Calculated properties

(010)-oriented ordered Sc0.5In0.5N surface [C2/m, No. 12], film 8.2 angstroms in thickness
functional: PBE
work function: 4.21 eV

PtNiAl3 [P3m1, No. 156]
functional: SevenNet-l3i5 (machine-learned potential)
lowest optical phonon at the zone centre (negative if imaginary): 133.2 cm⁻¹